Computed values

clean (111)-oriented platinum surface, one impact of a neutral 14.3 eV Xe atom, incident at 45° from the normal, on a line that passes 1.63 Å from Pt at the top and 1.95 Å from Pt at the top, slab at 0 K | r2SCAN molecular dynamics (remark: one trajectory, not a mean) | kinetic energy of the atoms that stay (at the run's end, after 315 fs): 2.54 eV | gain in potential energy (at the run's end, after 315 fs): 2.55 eV | energy carried off by the damping that stands for the surrounding solid (at the run's end, after 315 fs): 2.75 eV
C(0001) (graphite), one impact of a neutral 48 eV Ar atom, incident along the normal, on a line that passes 0.08 Å from C at the top and 1.36 Å from C at the top, slab at 0 K | r2SCAN molecular dynamics (remark: one trajectory, not a mean) | kinetic energy of the atoms that stay (at the run's end, after 262 fs): 13.58 eV | gain in potential energy (at the run's end, after 262 fs): 14.11 eV | energy carried off by the damping that stands for the surrounding solid (at the run's end, after 262 fs): 11.81 eV
adsorbate-free monoclinic HfO2(-111), one impact of a neutral 50 eV Ar atom, incident along the normal, aimed at a point 0.1 Å from the highest Hf atom, on a line that passes 1.69 Å from O at the top and 0.10 Å from Hf 0.9 Å below the top, slab at 0 K | r2SCAN molecular dynamics (remark: the pseudopotentials make the closest collision's repulsion too high; one trajectory, not a mean) | kinetic energy of the atoms that stay (at the run's end, after 508 fs): 9.45 eV | gain in potential energy (at the run's end, after 508 fs): 8.25 eV | energy carried off by the damping that stands for the surrounding solid (at the run's end, after 508 fs): 11.41 eV
initially adsorbate-free p(2×2) asymmetric-dimer Si(100) slab with F added at an areal density of 13.5 nm⁻², one impact of a neutral 25 eV Ar atom, incident along the normal, on a line that passes 1.99 Å from F 0.9 Å above the top and 1.23 Å from F 0.2 Å below the top, slab at 0 K | r2SCAN molecular dynamics (remark: one trajectory, not a mean) | kinetic energy of the atoms that stay (at the run's end, after 336 fs): 6.36 eV | gain in potential energy (at the run's end, after 336 fs): 11.43 eV | energy carried off by the damping that stands for the surrounding solid (at the run's end, after 336 fs): 4.86 eV
clean (100)-oriented tungsten surface, one impact of a neutral 15 eV He atom, incident along the normal, on a line that passes 1.81 Å from W at the top and 1.89 Å from W at the top, slab at 0 K | r2SCAN molecular dynamics (remark: one trajectory, not a mean) | kinetic energy of the atoms that stay (at the run's end, after 312 fs): 2.80 eV | gain in potential energy (at the run's end, after 312 fs): 10.47 eV | energy carried off by the damping that stands for the surrounding solid (at the run's end, after 312 fs): 1.82 eV
clean (111)-oriented copper surface, one impact of a neutral 50 eV Ar atom, incident along the normal, aimed at a point 0.1 Å from the middle of the widest gap between the top atoms, on a line that passes 1.36 Å from Cu at the top and 1.47 Å from Cu at the top, slab at 0 K | r2SCAN molecular dynamics (remark: one trajectory, not a mean) | kinetic energy of the atoms that stay (at the run's end, after 411 fs): 7.25 eV | gain in potential energy (at the run's end, after 411 fs): 13.89 eV | energy carried off by the damping that stands for the surrounding solid (at the run's end, after 411 fs): 25.78 eV
single layer of MoS2, one impact of a neutral 15 eV Ar atom, incident along the normal, aimed at a point 0.1 Å from the highest atom, which is S, on a line that passes 0.10 Å from S at the top and 1.73 Å from Mo 1.6 Å below the top, slab at 0 K | r2SCAN molecular dynamics (remark: one trajectory, not a mean) | kinetic energy of the atoms that stay (at the run's end, after 346 fs): 7.33 eV | gain in potential energy (at the run's end, after 346 fs): 4.95 eV | energy carried off by the damping that stands for the surrounding solid (at the run's end, after 346 fs): 1.42 eV